Relaxed structures from a DFT study of the reaction Ti(N(CH3)2)2Cl2* → Ti(N(CH3)2)2Cl* + Cl* on Si-terminated C54-TiSi2(111) precovered with 3.7 N(CH3)2 per nm²

They can include metastable forms and reference structures, such as a clean host or a free molecule. Learned potentials proposed many of the starting structures, and made any amorphous part.

A slab (C10H30N5Si48Ti24), relaxed in rev-vdW-DF2 with the first 30 atoms held:
117
Lattice="11.8869 0 0 -3.2621 11.4608 0 0 0 27.5" pbc="T T F"
Si 0.07 2.651 6
Si 6.014 2.651 6
Si 2.945 6.471 6
Si 8.889 6.471 6
Si -0.123 10.292 6
Si 5.82 10.292 6
Si 3.042 1.896 6.934
Si 8.986 1.896 6.934
Si -0.026 5.716 6.934
Si 5.917 5.716 6.934
Si 2.849 9.536 6.934
Si 8.792 9.536 6.934
Ti 5.072 0.384 7.256
Ti 11.016 0.384 7.256
Ti 2.004 4.204 7.256
Ti 7.947 4.204 7.256
Ti -1.065 8.024 7.256
Ti 4.879 8.024 7.256
Ti -0.968 3.448 8.19
Ti 4.975 3.448 8.19
Ti 1.907 7.269 8.19
Ti 7.85 7.269 8.19
Ti -1.162 11.089 8.19
Ti 4.782 11.089 8.19
Si 1.062 1.936 8.512
Si 7.005 1.936 8.512
Si 3.937 5.757 8.512
Si 9.88 5.757 8.512
Si 0.868 9.577 8.512
Si 6.812 9.577 8.512
Si 9.941 1.195 9.448
Si 6.865 5.026 9.45
Si -2.158 8.845 9.449
Si 3.99 1.21 9.452
Si 0.922 5.019 9.457
Si 3.798 8.852 9.466
Si 8.874 3.446 9.718
Si 2.921 3.458 9.749
Si -0.138 7.281 9.726
Si 5.791 7.277 9.719
Si 2.733 11.095 9.727
Si 8.678 11.102 9.707
Si -0.029 2.725 10.583
Si 5.902 2.698 10.594
Si 8.774 6.518 10.566
Si 2.826 6.551 10.561
Si -0.251 10.329 10.565
Si 5.707 10.326 10.563
Ti 2.022 1.185 11.147
Ti 7.965 1.186 11.135
Ti -1.073 5.017 11.138
Ti 4.848 5.011 11.085
Ti 7.738 8.81 11.115
Ti 1.799 8.848 11.199
Ti 4.918 0.364 11.887
Ti 10.927 0.402 11.898
Ti 7.833 4.189 11.885
Ti -1.227 8.007 11.891
Ti 1.936 4.227 12.012
Ti 4.819 8.049 11.97
Si 6.841 6.503 12.147
Si 9.887 2.752 12.235
Si 0.844 6.581 12.227
Si -2.207 10.34 12.187
Si 3.698 10.392 12.221
Si 4.057 2.727 12.252
Si 0.316 2.381 12.939
Si 3.163 6.309 12.926
Si 6.034 10.252 12.934
Si 9.079 6.324 13.148
Si 0.013 10.14 13.132
Si 6.336 2.387 13.162
N 1.126 3.518 14.11
N 4.232 7.202 14.106
H -0.53 4.847 14.262
H 5.429 5.445 14.293
H 2.672 2.123 14.515
H 3.028 8.9 14.475
N 6.548 1.857 14.827
H 8.614 2.274 14.849
C 0.277 4.441 14.884
N 9.06 6.192 14.894
C 5.145 6.332 14.876
N -0.145 9.997 14.899
H -1.7 11.413 14.946
H 4.575 1.152 15.023
C 2.127 2.929 15.021
H 7.748 4.552 14.952
C 3.717 8.238 15.009
H 6.062 6.892 15.129
H -1.608 7.879 15.109
H 1.067 8.307 15.154
H 2.853 3.702 15.328
H 0.889 5.281 15.258
C 7.855 1.753 15.45
H 4.559 8.844 15.386
H 8.167 0.692 15.536
C 5.536 1.119 15.555
C 8.375 5.153 15.63
C -1.077 10.827 15.637
H 5.823 0.052 15.663
C 9.808 7.104 15.731
C 0.651 9.135 15.744
H -0.169 3.917 15.751
H 4.657 6 15.812
H 1.637 2.519 15.924
H 3.199 7.783 15.875
H 9.091 4.469 16.129
H 1.484 9.67 16.244
H 2.708 0.069 16.318
H -1.286 6.581 16.305
H -1.752 10.205 16.257
H 7.723 5.582 16.417
H 7.846 2.188 16.468
H 9.145 7.604 16.466
H 0.023 8.698 16.542
H 5.395 1.532 16.573
